orthorhombic Zr2MoSi6 (space group C222, #21)
functional: DFT (r2SCAN)
lattice parameter along the a axis: 4.850 Å
cell length b: 8.537 Å
length of lattice vector c: 6.696 Å
theoretical density: 5.354 g/cm³
mean NN distance: 2.584 Å
shortest interatomic distance d_min: 2.557 Å

AgCu2PSe4 (space group I-42m), Mn substituting for Cu, 1 in 8
functional: DFT (r2SCAN)
lattice parameter along the a axis: 5.807 Å
length of lattice vector c: 10.50 Å
average distance from the impurity site to the 4 nearest atoms: 2.491 Å
ΔV_atom/V_atom: 1.771 %

orthorhombic Y5InAl2 (space group Fmmm, #69)
functional: DFT (r2SCAN)
lattice parameter along the a axis: 11.13 Å
cell length b: 11.13 Å
length of lattice vector c: 14.39 Å

orthorhombic Co2PtCu2Al3 (space group Pmm2, #25)
functional: DFT (PBEsol)
lattice parameter along the a axis: 2.852 Å
cell length b: 4.064 Å
length of lattice vector c: 8.415 Å
theoretical density: 8.868 g/cm³
mean NN distance: 2.463 Å
avg. distance from Pt to its 12 NNs: 2.655 Å

TiV2NbO8 (space group Pm)
functional: DFT (r2SCAN)
lattice parameter along the a axis: 6.063 Å
cell length b: 3.881 Å
length of lattice vector c: 8.649 Å

trigonal Co6NiCu3 (space group P3m1, #156), Pd substituting for Cu (Pd_{Cu}) (site 1 of 3), 11.1% Pd
functional: DFT (r2SCAN)
lattice parameter along the a axis: 2.488 Å
length of lattice vector c: 20.70 Å
average distance from the impurity site to the 12 nearest atoms: 2.547 Å
ΔV_atom/V_atom: 1.409 %

tetragonal V4MoRh5 (space group P4/mmm, #123), Nb substituting for vanadium (Nb_{V}) (site 2 of 2), 25% Nb
functional: DFT (r2SCAN)
lattice parameter along the a axis: 2.746 Å
length of lattice vector c: 18.63 Å
average distance from the impurity site to the 12 nearest atoms: 2.796 Å
ΔV_atom/V_atom: 3.207 %

Sn2ZnO3 (space group Pmn21)
functional: r2SCAN+rVV10
lattice parameter along the a axis: 3.314 Å
cell length b: 4.681 Å
length of lattice vector c: 14.04 Å

trigonal LaGaN2 (space group P3121, #152)
functional: hybrid DFT (HSE06)
lattice parameter along the a axis: 5.663 Å
length of lattice vector c: 6.520 Å
theoretical density: 6.511 g/cm³
mean NN distance: 2.047 Å
avg. distance from La to its 4 NNs: 2.493 Å

orthorhombic Rb2AgBr3 (space group Pnma, #62)
functional: DFT (PBEsol)
lattice parameter along the a axis: 9.533 Å
cell length b: 4.594 Å
length of lattice vector c: 18.52 Å

orthorhombic YCu3Al2 (space group Cmmm, #65)
functional: DFT (r2SCAN)
lattice parameter along the a axis: 5.238 Å
cell length b: 8.746 Å
length of lattice vector c: 4.102 Å

tetragonal MgGa2GeN4 (space group I-42m, #121), S substituting for N (S_{N}), 1 in 20
functional: DFT (r2SCAN)
lattice parameter along the a axis: 4.632 Å
length of lattice vector c: 8.940 Å
average distance from the impurity site to the 4 nearest atoms: 2.301 Å
ΔV_atom/V_atom: 4.004 %

Heusler TiCo2Al, Hf substituting for Co (Hf_{Co}), 1 in 16
functional: DFT (r2SCAN)
remark: doubtful
lattice parameter along the a axis: 5.875 Å
average distance from the impurity site to the 8 nearest atoms: 2.681 Å
ΔV_atom/V_atom: 3.981 %

triclinic ZrTi2VS8 (space group P-1, #2)
functional: DFT (r2SCAN)
lattice parameter along the a axis: 5.511 Å
cell length b: 6.980 Å
length of lattice vector c: 7.027 Å

orthorhombic Hf3GaC (space group Cmcm, #63)
functional: DFT (r2SCAN)
lattice parameter along the a axis: 3.363 Å
cell length b: 11.35 Å
length of lattice vector c: 8.883 Å

tetragonal SrIr2Ge2 (space group I4/mmm, #139)
functional: DFT (r2SCAN)
lattice parameter along the a axis: 4.200 Å
length of lattice vector c: 10.80 Å

orthorhombic CuPS (space group Pnma, #62), Se substituting for P (Se_{P}), 1 in 8
functional: DFT (r2SCAN)
lattice parameter along the a axis: 11.07 Å
cell length b: 3.735 Å
length of lattice vector c: 5.135 Å
average distance from the impurity site to the 4 nearest atoms: 2.416 Å
ΔV_atom/V_atom: 2.315 %

tetragonal HfTi2Si2 (space group P4/mbm, #127)
functional: DFT (r2SCAN)
lattice parameter along the a axis: 6.887 Å
length of lattice vector c: 3.374 Å
theoretical density: 6.856 g/cm³
mean NN distance: 2.552 Å
shortest interatomic distance d_min: 2.408 Å

pyrite-type SnO2 (space group Pa-3), Li substituting for Sn, 1 in 16
functional: DFT (r2SCAN)
lattice parameter along the a axis: 5.100 Å
average distance from the impurity site to the 6 nearest atoms: 2.107 Å
ΔV_atom/V_atom: -0.020 %

tetragonal Rb3MgH5 (space group I4/mcm, #140), Sb substituting for Mg (Sb_{Mg}), 1 in 4
functional: DFT (r2SCAN)
lattice parameter along the a axis: 7.974 Å
length of lattice vector c: 12.39 Å
average distance from the impurity site to the 4 nearest atoms: 2.017 Å
ΔV_atom/V_atom: 3.032 %

LaTaO4 (space group Cmc21), Gd substituting for Ta, 1 in 4
functional: DFT (PBEsol)
lattice parameter along the a axis: 3.908 Å
cell length b: 14.43 Å
length of lattice vector c: 5.860 Å
average distance from the impurity site to the 6 nearest atoms: 2.308 Å
ΔV_atom/V_atom: 2.062 %

GaAl4Se7 (space group Pmn21)
functional: DFT (r2SCAN)
lattice parameter along the a axis: 15.62 Å
cell length b: 6.628 Å
length of lattice vector c: 6.366 Å

monoclinic Co3NiP4 (space group Pm, #6), Fe substituting for Co (Fe_{Co}) (site 1 of 3), 1 in 12
functional: DFT (r2SCAN)
lattice parameter along the a axis: 5.040 Å
cell length b: 3.270 Å
length of lattice vector c: 5.557 Å
average distance from the impurity site to the 10 nearest atoms: 2.424 Å
ΔV_atom/V_atom: -0.206 %

tetragonal Ga2Se2Te (space group I41md, #109), Al substituting for Ga (Al_{Ga}), 12.5% Al
functional: hybrid DFT (HSE06)
lattice parameter along the a axis: 7.341 Å
length of lattice vector c: 10.87 Å
average distance from the impurity site to the 4 nearest atoms: 2.466 Å
ΔV_atom/V_atom: -0.321 %